Computed values

Within DD-r2SCAN, interstitial Cu in Si-I (ground-state structure at each charge state q) is found to have a triply degenerate eigenvalue of the elastic dipole tensor (q = +1, EF = Ev, > 0 for dilatation of the crystal) of 3.4 eV.